Simulation summary

Ga₆IrBa [No. 123] by DFT (r2SCAN) -> lattice constant a 4.407 angstrom, c-axis lattice parameter 8.250 angstrom
Cs₂GeCl₅Br [No. 107], (100) face, 14.7 Å thin film by DFT (r2SCAN) -> E_surf 0.1 J/m2
Ni₅PdPt₄ [No. 123], (101) face, 10.6 Å thin film by DFT (PBEsol) -> electronic DOS in a window of about ±0.2 eV centered on the Fermi energy 1.559 states/eV per atom, spin polarization around the Fermi energy -51.77 %, highest spin magnetic moment among all atomic sites 0.850 Bohr magnetons
Cu2In3Ga [P-4m2], Ag substituting for In (site 2 of 3), 1 in 12 by DFT (r2SCAN) -> electronic DOS in a window of about ±0.4 eV centered on the Fermi energy 0.318 states/eV per atom
TaHf₂Mg₃N₆ [No. 12], neutral Mg_Hf, 36-atom supercell by DFT (r2SCAN) -> electronic DOS in a window of about ±0.4 eV centered on the Fermi energy 0.091 states/eV per atom
Al₆C₃N₂ [No. 166], As_Al (next to 3 C), sublattice concentration 1/18 by TM (remark: doubtful: it includes the strain energy of another functional's geometry) -> substitution energy E_sub 3.1 eV
Ru₂SrGe₂ [No. 70] by DFT (PBEsol) -> calculated electronic band gap 0.0 eV
Rh₂BaGeP, (100)-cut slab, ≈8 Å thick, Rh → Co substitution at the outermost Rh sites by GAM -> work function φ 3.5 eV
InNiO3 [Pnma] by PBEsol+DMFT -> calculated electronic band gap 0.0 eV
CuMnBiSe3 [P21/m], (010) surface, 3.9 Å film by hybrid DFT (HSE06) (remark: not the ground state) -> ionization energy 5.7 eV
ZnCaBaS₃ [No. 63], neutral Ca_Ba, 36 atoms per supercell, pure elements as reference by DFT (PBEsol) -> E_f 0.8 eV
SiC₂N₄ [No. 224], Mo_Si, sublattice concentration 1/8 by SevenNet-0 (machine-learned potential) -> substitution energy E_sub 2.5 eV
Fe2Co5RuGa8 [I4/mmm] by DFT (PBEsol) -> electronic DOS in a window of about ±0.4 eV centered on the Fermi energy 0.688 states/eV per atom, spin polarization around the Fermi energy -13.43 %, highest spin magnetic moment among all atomic sites 0.329 Bohr magnetons, E_mix (ref. FeCo₃Ga₄ and FeRu₃Ga₄, both P4/mmm) -0.840 meV/atom
SnPb₂Se₂Te [No. 164], neutral Va_Pb, 24 atoms per supercell, pure elements as reference by PET-MAD-S 1.6 (machine-learned potential) -> E_f 1.4 eV
ordered W₀.₂₅Mo₀.₇₅ [No. 225], Mn_Mo (next to 8 Mo), sublattice concentration 1/24 by r2SCAN+rVV10 (remark: doubtful: the moment doesn't fit the electron count, so bands are partly filled on this k-mesh) -> cell spin magnetic moment 3.219 Bohr magnetons, highest spin magnetic moment among all atomic sites 3.495 Bohr magnetons
Sc₃AsS₂ [No. 12] by HSE03 -> calculated electronic band gap 0.0 eV
Co₂YSiP [No. 107] by DFT (LDA) -> electronic DOS in a window of about ±0.4 eV centered on the Fermi energy 0.694 states/eV per atom, spin polarization around the Fermi energy 6.54 %, highest spin magnetic moment among all atomic sites 0.190 Bohr magnetons
Zn₂Zr₃O [No. 213], (001) face, 3.6 Å thin film by optPBE-vdW -> work function φ 3.6 eV
CsKMg2Sb2 [P4mm] by DFT (LDA) -> electron effective mass 0.12 m_e
TaHfSe₂Te₂ [No. 8], ultrathin sheet, 1 ML by r2SCAN+D3(BJ) (remark: doubtful) -> work function φ 4.5 eV
SnPd₂SrAs [No. 67], Si_As, sublattice concentration 1/6 by DFT (PBEsol) -> substitution energy E_sub 0.1 eV
Al₄Ga₃ZnBa₂ [No. 115], neutral Al_Ga (4-fold site), 30-atom supercell by optPBE-vdW -> electronic DOS in a window of about ±0.4 eV centered on the Fermi energy 0.302 states/eV per atom
SnBa₄P [No. 123], (101) face, 13.7 Å thin film by HISS+SOC (remark: doubtful: it includes the strain energy of another functional's geometry) -> E_surf 0.3 J/m2
MoNb₂TaS₈ [No. 187], neutral Va_S (site 4 of 4), 48-atom supercell by r2SCAN+rVV10 -> electronic DOS in a window of about ±0.4 eV centered on the Fermi energy 0.299 states/eV per atom, spin polarization around the Fermi energy -32.92 %, cell spin magnetic moment 6.515 Bohr magnetons, highest spin magnetic moment among all atomic sites 0.491 Bohr magnetons